First-principles data

With rev-vdW-DF2, we obtain for Bi$_2$SeS$_2$ [No. 62] a crystallographic density D$_x$ of 6.73 g/cm^3.
With r2SCAN+rVV10, we obtain for Mg$_2$Ti$_2$O$_5$Cl$_2$ [No. 139] a crystallographic density D$_x$ of 3.07 g/cm^3, a formation energy with respect to competing phases of 134 meV atom⁻¹ and a cohesive energy (E$_{coh}$) of 5.64 eV atom⁻¹.
With DFT (PBEsol), we obtain for Y$_3$GaN [No. 221] a crystallographic density D$_x$ of 5.63 g/cm^3, a formation energy with respect to competing phases of -40 meV atom⁻¹ and a total DOS at the Fermi energy of 0.36 per eV per atom.
Calculations on MnRh$_6$Zn$_5$ [No. 65] with r2SCAN meta-GGA yield a crystallographic density D$_x$ of 10.36 g/cm^3, a formation energy with respect to competing phases of -3 meV atom⁻¹, a cohesive energy (E$_{coh}$) of 4.05 eV atom⁻¹ and a total DOS at the Fermi energy of 0.54 per eV per atom.
With r2SCAN+rVV10, we obtain for Ho$_4$OsTe [No. 11] a crystallographic density D$_x$ of 10.53 g/cm^3, a formation energy with respect to competing phases of 52 meV atom⁻¹ and a total DOS at the Fermi energy of 0.80 per eV per atom.
Calculations on gamma-CaSO$_4$ [No. 180] with r2SCAN meta-GGA yield a crystallographic density D$_x$ of 2.55 g/cm^3, a formation energy with respect to competing phases of 13 meV atom⁻¹ and a cohesive energy (E$_{coh}$) of 5.11 eV atom⁻¹. Experimentally, it has a density of 2558 kg/m³ (γ (soluble anhydrite), hexagonal, may retain under 0.05 H2O, X-ray density). Experimentally, CaSO4 (Cmcm) has a cohesive energy of 2887.8 kJ/mol (298 K, enthalpy of atomisation at 298.15 K).
With r2SCAN meta-GGA, we obtain for NiCuSb$_2$ [No. 164] a crystallographic density D$_x$ of 8.31 g/cm^3, a formation energy with respect to competing phases of 14 meV atom⁻¹, a cohesive energy (E$_{coh}$) of 3.54 eV atom⁻¹ and a total DOS at the Fermi energy of 0.35 per eV per atom.
Calculations on Sc$_2$Ir$_3$Al [No. 65] with r2SCAN meta-GGA yield a crystallographic density D$_x$ of 12.41 g/cm^3, a formation energy with respect to competing phases of 29 meV atom⁻¹, a cohesive energy (E$_{coh}$) of 6.58 eV atom⁻¹ and a total DOS at the Fermi energy of 0.08 per eV per atom.
With r2SCAN meta-GGA, we obtain for Cs$_2$Au$_3$Sn$_2$ [No. 166] a crystallographic density D$_x$ of 5.78 g/cm^3, a formation energy with respect to competing phases of 323 meV atom⁻¹, a cohesive energy (E$_{coh}$) of 2.66 eV atom⁻¹ and a total DOS at the Fermi energy of 0.43 per eV per atom.
With r2SCAN+rVV10, we obtain for Co3InSnS2 [R-3m] a crystallographic density D$_x$ of 7.41 g/cm^3, a formation energy with respect to competing phases of 14 meV atom⁻¹ and a cohesive energy (E$_{coh}$) of 4.25 eV atom⁻¹.
With r2SCAN+rVV10, we obtain for Bi$_4$SeS$_5$ [No. 166] a crystallographic density D$_x$ of 6.70 g/cm^3, a formation energy with respect to competing phases of 38 meV atom⁻¹ and a cohesive energy (E$_{coh}$) of 3.24 eV atom⁻¹.
With r2SCAN+rVV10, we obtain for ZnAl2O4 spinel [Fd-3m] a crystallographic density D$_x$ of 4.65 g/cm^3 and a cohesive energy (E$_{coh}$) of 5.89 eV atom⁻¹. Measurements on it find a density of 4.62 g/cm³ (gahnite).
Calculations on CuGe$_{12}$Si$_{17}$P$_2$ [No. 1] (no spin) with r2SCAN meta-GGA yield a crystallographic density D$_x$ of 3.69 g/cm^3, a cohesive energy (E$_{coh}$) of 4.26 eV atom⁻¹ and a total DOS at the Fermi energy of 0.183 per eV per atom.
Calculations on MgV3O6 [P1] with r2SCAN+U yield a crystallographic density D$_x$ of 4.05 g/cm^3 and a formation energy with respect to competing phases of 95 meV atom⁻¹.
With r2SCAN meta-GGA, we obtain for Mg2ZnO3 [Immm] a crystallographic density D$_x$ of 4.75 g/cm^3, a formation energy with respect to competing phases of 30 meV atom⁻¹ and a cohesive energy (E$_{coh}$) of 4.73 eV atom⁻¹.
With r2SCAN meta-GGA, we obtain for BaNb$_7$O$_9$ [No. 123] a crystallographic density D$_x$ of 7.04 g/cm^3, a formation energy with respect to competing phases of -3 meV atom⁻¹, a cohesive energy (E$_{coh}$) of 6.79 eV atom⁻¹ and a total DOS at the Fermi energy of 0.21 per eV per atom.